[RPBE] diffusion of nickel atoms along the Σ9 coincidence-site-lattice symmetric tilt boundary (221)[1-10] in fcc copper (remark: the same calculation in r2SCAN missed its lab check): relative energy of substitutional Ni, referenced to the most stable Ni state there = 0.00 eV, ΔE(Ni_Cu–V_Cu) vs. the lowest-energy Ni configuration there = 0.57 eV, E(Ni interstitial or interstitialcy) − E(most stable Ni state there) = 0.85 eV